1. EtNH2 adsorbed on bare Mo(110), intact molecule, surface coverage 0.89 nm^-2: rev-vdW-DF2 min. d(N–Mo), adsorbate N to surface Mo 2.29 angstrom